First-principles data

B3LYP-D4/C-PCM with no outer waters gives aqueous [MoO3(C2H4NO2)2]²⁻ (distorted octahedral, singlet, ligand bound by 2 amine N and 1 carboxyl O; ligand, in any protonation state: glycinate) a N-H bond distance (most positive H) of 1.022 angstrom, a ZPE of 393.4 kJ mol⁻¹ and a number of atoms coordinated to Mo of 6.
r2SCAN+rVV10 gives the reaction CH3* + H* → CH2* + H2(g) (elimination from an adsorbed fragment; the group's H leaves with the other site's H) at an atom of a step's edge and the lower terrace's nearest (C-CH3 and Si-H) on otherwise H-passivated 4H-SiC(0001) surface with bilayer-high steps (2.62 nm² cell) a TS distance between the two H atoms that become bonded of 0.91 angstrom, a transition-state interatomic distance of the C–H bond broken in the reaction of 1.70 angstrom, a transition-state interatomic distance of the Si–H bond broken in the reaction of 1.84 angstrom and a lower bound on the magnitude of the imaginary frequency at the transition state of 1124 cm^-1.
HSE06-D3(BJ)//r2SCAN+rVV10 with a ωB97M-V cluster correction gives the reaction PH3(g) → PH2* + H* (dissociative adsorption) at the two atoms of one dimer (bare Ge and bare Ge) on 2×1-reconstructed Ge(001), otherwise Cl-terminated (2.56 nm² cell) (remark: not checked against measurements) an E_ads before reaction (negative = bound) of -1.52 eV and a reaction energy ΔE, separated reactants → product of -1.81 eV.
r2SCAN+rVV10//rev-vdW-DF2 gives the reaction CH2* → CH* + H* on Pt(111) (remark: the same calculation in rev-vdW-DF2 missed its lab check) a reaction barrier measured from the adsorbed reactant of 0.08 eV.
transition-state theory on ωB97M-V//PBE0-D3(BJ) predicts that the gas-phase reaction GeH3(NHMe) → GeH2 + MeNH2 (remark: not checked against measurements) has a common logarithm of the unimolecular rate coefficient in the high-pressure limit (s⁻¹), 200 °C of -12.2, a common logarithm of the unimolecular rate coefficient in the high-pressure limit (s⁻¹), 300 °C of -7.7 and a common logarithm of the unimolecular rate coefficient in the high-pressure limit (s⁻¹), 400 °C of -4.6.
HSE gives La on Hf's site in monoclinic HfO2 (P21/c) (charge 0, spin 1/2, about C1 symmetry, nucleus: O with 1 O at 2.10 Å and 4 Hf at 2.19 to 2.46 Å, 2.1 Å from the atom with the most spin) a principal component of A(¹⁷O) with the smallest absolute value of -1.17 MHz, a ¹⁷O HFC principal value Aii (second largest in magnitude) of -2.19 MHz, a largest-magnitude principal value of the ¹⁷O hyperfine tensor of -222 MHz and a core-polarization contribution to the ¹⁷O isotropic hyperfine coupling constant of 63.0 MHz.
RPBE//rev-vdW-DF2 predicts that Nb2P5 (Pnma) (remark: not checked against measurements) has a ΔfH at T = 298 K, harmonic, referenced to Nb(s) + black P of -0.581 eV atom⁻¹.
ωB97M-V/SMD//B3LYP-D4 predicts that Hf(OH)3-OHf(OH)3 + NH2OH(aq) (Hf–O cleavage, attack via the etchant's O, HfO2 cluster model) (3 further explicit waters, etchant at 1 mol/L, a path on which the metal first binds the new group) (remark: this method missed its lab check; includes the metal's uptake of water; the metal may hold too few waters; forms with a further bridge, which can be much lower, were left out) has a Gibbs free energy of the reactant complex relative to the separated reactants at 25 °C of -95.1 kJ mol⁻¹, a G(TS1) − G(separated reactants) for Hf–O bond formation with H transfer at 25 °C of -37.9 kJ mol⁻¹, a G_rel of the 1st intermediate (intact bond, new metal-bound group other than H2O, T = 25 °C, referenced to separated reactants) of -84.4 kJ mol⁻¹, a relative Gibbs energy of TS2 (hydrogen transfer, 25 °C, separated reactants as zero) of -69.3 kJ mol⁻¹, a ΔG(separated reactants → Int2) at 25 °C, with the bond still intact and a new ligand other than water on the metal of -94.0 kJ mol⁻¹ and a Gibbs free energy of TS3 (Hf-O bond cleavage) relative to the separated reactants at 25 °C of -36.9 kJ mol⁻¹.
LAK on r2SCAN geometries predicts that an O atom (bonded to 1 In, 1 Ga and 1 Zn; to 2 In, 1 Ga and 1 Zn without the defect; 3.82 Å from the defect) at an O vacancy (charge +2; the missing O was bonded to 3 In and 1 Ga; nearest metals In at 2.0 Å, Ga at 2.2 Å, In at 2.4 Å, In at 2.8 Å and Zn at 3.5 Å) in low-density a-InGaZnO4 (ρ = 4.75 g/cm³) (remark: such values missed their lab check; a learned potential made the glass) has a ¹⁷O quadrupole coupling C_Q (eQV_zz/h) of 4.13 MHz.
r2SCAN-D4//ωB97X-D3(BJ) predicts that the gas-phase addition of Si2H6 to MoO2F2 to form MoO(SiH3O)(SiH3)F2 (remark: not checked against measurements) has an enthalpy barrier at 298 K with respect to the free reactants on the singlet potential energy surface of 106.2 kJ mol⁻¹.
optB88-vdW//rev-vdW-DF2 predicts that titanium–ligand bond scission Ti(N(CH3)2)* → Ti* + N(CH3)2* on Si/Ti-terminated Ti5Si3(0001) (remark: the same calculation in rev-vdW-DF2 missed its lab check; the program warned about an electronic state) has a reaction barrier measured from the adsorbed reactant of 0.60 eV.
harmonic transition-state theory on rev-vdW-DF2 gives the Langmuir–Hinshelwood step IrCl(CO)3* + AlH2* → Ir(CO)3* + AlH2Cl* on Ir(111) (remark: this method missed its lab check on barriers; a bond is so stretched that an adsorbate may be little more than its pieces) a log10 of the site-normalized forward rate constant in s⁻¹ at unit coverages, 200 °C of 9.6, a log10 of the site-normalized forward rate constant in s⁻¹ at unit coverages, 300 °C of 10.1, a log10 of the site-normalized forward rate constant in s⁻¹ at unit coverages, 400 °C of 10.5 and a 300 °C reverse rate constant per site at unit coverages, log10(k/s⁻¹) of -1.3.
LAK on r2SCAN geometries predicts that F-43m SiGe containing 7.3×10²⁰ cm⁻³ of Bi_Si defects (3.12% of Si sites) (ordered alloy, periodic array of neutral dopants, at the undoped r2SCAN lattice, no spin-orbit coupling) (remark: not checked against measurements; the band is ill-defined at some k-points; the Fermi level is uncertain) has a Fermi energy EF above the conduction-band minimum (CBM) of 0.211 eV.
LDA on PBEsol geometries gives randomly placed P atoms on Rh sites in Rh (Fm-3m) (2.9 per 100 lattice sites) a density of states at the Fermi level of 1.2 states/(eV atom).
r2SCAN + a Boltzmann size-effect model predicts that orthorhombic RuScSi ((100) top surface, current in that plane and perpendicular to [010], single crystal with fully diffuse surfaces) (remark: not checked against measurements; its bulk resistivity comes from a calculation that missed its lab check) has a ρ(295 K) of a square wire, w = h = 5 nm of 89.1 micro-ohm cm, a ρ(295 K) of a square wire, w = h = 10 nm of 78.5 micro-ohm cm and a ρ(295 K) of a square wire, w = h = 20 nm of 73.5 micro-ohm cm.
one-shot HSE06 on r2SCAN+rVV10 orbitals and geometries gives an m-ZrO2 (-101) slab in vacuum (P21/c, 8 cation layers) (with 1 NH3 taken up on each face per 35 Å² cell) (remark: not checked against measurements; sensitive to the arrangement of H; the k-mesh can miss a band edge) a mean ionization potential (IP) of the top and bottom surfaces of 6.32 eV, an electron affinity χ (two-surface average) of 1.08 eV and a calculated bandgap (counting any surface states) of 5.24 eV.